Calculated properties

formula, symmetry, system, method, theoretical gap between filled and empty levels [eV]
tetragonal InAl₃As₄, P4̄m2, "neutral antisite In on the As sublattice (site 2 of 5), periodic cell with 32 atoms", HSE06, 0.000
K5AuI4, I4/mmm, "neutral K vacancy (next to 4 Au and 2 I), 30-atom cell", HSE06, 0.000